{"formula": "ZrSnS2Se2", "sg": "P3m1, no. 156", "case": "-1.2% equibiaxial strain in (0001)", "xc": "r2SCAN+D3(BJ)", "direction-averaged hole mass mh (harmonic mean) [m_0]": 0.334, "strain energy [meV/atom]": 3.523, "average in-plane normal stress (+ tensile, − compressive) [GPa]": -1.914}
{"formula": "RbTlSc2S4", "sg": "P-6m2, no. 187", "xc": "PET-MAD-S 1.6+D3(BJ) (machine-learned potential)", "frequency of the lowest Γ-point optical mode (negative values denote imaginary frequencies) [cm-1]": 42.32}
{"formula": "MnRh2S4", "sg": "Fd-3m, no. 227", "xc": "DFT (r2SCAN)", "electron band mass [m_0]": 0.41}
{"formula": "MgTiAg4", "sg": "Cmmm, no. 65", "xc": "hybrid DFT (HSE06)", "computed band-gap energy [eV]": 0.00}
{"formula": "ZrCu2Sb", "sg": "P63/mmc, no. 194", "xc": "r2SCAN+rVV10", "V/N [Å³/atom]": 16.9}
{"formula": "RhCo2Ni2Al5", "sg": "P4/mmm, no. 123", "xc": "LAK", "computed band-gap energy [eV]": 0.00}
{"formula": "ThCr2Si2-type BaRu2As2", "sg": "I4/mmm, no. 139", "xc": "DFT-LDA", "density of states within about 0.2 eV of the Fermi energy [states/eV per atom]": 0.344}
{"formula": "Ga4Al2NSb5", "sg": "Pm, no. 6", "xc": "v2-sregTM", "density of states within about 0.4 eV of the Fermi energy [states/eV per atom]": 0.166}
{"formula": "Cr2RhPt", "sg": "Cmmm, no. 65", "case": "lattice fixed to that of V2RhPt", "xc": "TM", "net spin moment [Bohr magnetons per atom]": 0.44}
{"formula": "Fe4Ni5", "sg": "I4/mmm, no. 139", "xc": "DFT (r2SCAN)", "net spin moment [Bohr magnetons per atom]": 1.72}
{"formula": "elemental selenium (Se)", "sg": "R-3m, no. 166", "case": "at p = 4 GPa", "experiment": "Se (grey (trigonal), P3121) at ambient pressure: band gap = 1.8 eV", "xc": "r2SCAN+D3(BJ)", "computed band-gap energy [eV]": 0.00}
{"formula": "Pt7Ni4", "sg": "P-1, no. 2", "xc": "vdW-DF-cx", "density of states within about 0.4 eV of the Fermi energy [states/eV per atom]": 1.494, "spin polarization around the Fermi energy [%]": -33.31, "largest atomic spin magnetic moment [μB]": 0.729}
{"formula": "MnRhTe", "sg": "F-43m, no. 216", "xc": "DFT (r2SCAN)", "computed band-gap energy [eV]": 0.00}
{"formula": "UPt", "sg": "Cmcm, no. 63", "case": "+3.6% equibiaxial strain in (001)", "xc": "WC", "remark": "doubtful: a label or description may not fit the structure that was computed", "largest atomic spin magnetic moment [μB]": 0.996}
{"formula": "Zr2Ni12Si7", "sg": "P-3", "case": "-1.2% biaxial strain in the (11-20) plane", "xc": "DFT (r2SCAN)", "density of states within about 0.4 eV of the Fermi energy [states/eV per atom]": 0.489, "strain energy [meV/atom]": 3.357, "average in-plane normal stress (+ tensile, − compressive) [GPa]": -3.629}
{"formula": "Zn3HgSe2Te2", "sg": "Amm2, no. 38", "xc": "DFT (r2SCAN)", "energy at which optical absorption first reaches 10 per micrometre [eV]": 2.288, "spectral reflectance at 589 nm [%]": 28.11, "refractive index at a wavelength of 589 nm": 3.221, "extinction coefficient k at 589 nm": 0.323, "refractive index at a wavelength of 193 nm": 1.928, "extinction coefficient k at 193 nm": 2.075}